Computed values

| crystal | symmetry | system | theory | remark | result |
|---|---|---|---|---|---|
| Y2Al3Si2 | C2/m | (001) surface plane, 6.4 Å thick | LDA | - | density of states N(E) averaged over approximately EF ± 0.2 eV 0.353 states/eV per atom |
| MgYPt2 | Fm-3m | (110) surface plane, 7.0 Å thick | LDA | doubtful | density of states N(E) averaged over approximately EF ± 0.2 eV 0.286 states/eV per atom |
| HfNi2B2 | I4/mmm | (100) surface plane, 10.2 Å thick | r2SCAN | - | density of states N(E) averaged over approximately EF ± 0.2 eV 0.722 states/eV per atom |
| Rh4NiSi2 | R-3m | - | PBEsol | - | density of states N(E) averaged over approximately EF ± 0.2 eV 0.753 states/eV per atom; G_Hill 94.32 GPa; modulus of elasticity (Hill average) 250.2 GPa; C11 363.6 GPa; C12 199.3 GPa; C13 165.6 GPa |
| Ta5W4Zn | P4/mmm | (101) surface, 12.7 Å film | PBEsol | - | density of states N(E) averaged over approximately EF ± 0.2 eV 0.682 states/eV per atom |
| BaIr | P6_3/mmc | (11-20) surface plane, 10.9 Å thick | r2SCAN | - | density of states N(E) averaged over approximately EF ± 0.2 eV 1.129 states/eV per atom |
| Sc5CoNi4 | P4/mmm | (110) surface plane, 4.4 Å thick | r2SCAN | - | density of states N(E) averaged over approximately EF ± 0.2 eV 0.853 states/eV per atom; DOS spin polarization near EF -16.91 %; maximum local spin moment 0.832 μB |
| Ni4AgS8 | F-43m | (001) surface, 9.6 Å film | MS-B86bl | - | density of states N(E) averaged over approximately EF ± 0.2 eV 0.442 states/eV per atom |
| CaTaN2 | R-3m | (10-10) surface plane, 5.4 Å thick | PBEsol | - | density of states N(E) averaged over approximately EF ± 0.2 eV 0.378 states/eV per atom |
| NbFeIrAl | F-43m | (110) surface plane, 6.4 Å thick | r2SCAN | - | density of states N(E) averaged over approximately EF ± 0.2 eV 0.627 states/eV per atom; DOS spin polarization near EF -13.54 %; maximum local spin moment 2.671 μB |
| Ni3Bi2Te2 | C2/m | - | r2SCAN | - | density of states N(E) averaged over approximately EF ± 0.2 eV 0.591 states/eV per atom |
| Ag4SbSe4 | C2/m | (110) surface plane, 11.0 Å thick | LDA | - | density of states N(E) averaged over approximately EF ± 0.2 eV 0.315 states/eV per atom |
| HfZrSn | Pnma | (100) surface plane, 11.7 Å thick | PBEsol | - | density of states N(E) averaged over approximately EF ± 0.2 eV 1.098 states/eV per atom |
| Fe3AlGe | - | thin film exposing the (10-11) face, ca. 8 Å thick, in the ordered crystal's own setting, outermost Al sites occupied by In | PBEsol | - | density of states N(E) averaged over approximately EF ± 0.2 eV 0.778 states/eV per atom; DOS spin polarization near EF -11.73 %; maximum local spin moment 1.900 μB |
| La3Cu2Sn2 | Immm | - | LDA | - | density of states N(E) averaged over approximately EF ± 0.2 eV 1.012 states/eV per atom; maximum local spin moment 0.000 μB |
| BaCuAlSi2 | I-4m2 | - | PBEsol | - | density of states N(E) averaged over approximately EF ± 0.2 eV 0.250 states/eV per atom |